rev-vdW-DF2 gives SnTe2 (tin ditelluride) in P63mc, #186 (biaxial ε_∥ = -1%, (0001) plane) (remark: doubtful: it relaxed to a cell whose proportions differ from the given one's by over 8%) an atomic volume of 31.1 Å³/atom.